GGA-PBEsol predicts that InAlO3 (space group R3m) (+0.5% uniaxial deformation along [11-20]) has a lowest optical phonon at the zone centre (negative if imaginary) of 179.5 cm⁻¹, a mean lattice thermal conductivity at 300 K of 27.10 W/(m K), a lattice thermal conductivity across the c axis at 300 K of 28.91 W/(m K), a lattice thermal conductivity along the c axis at 300 K of 23.50 W/(m K) and a mean lattice thermal conductivity at 300 K with a single isotope of each element of 27.15 W/(m K).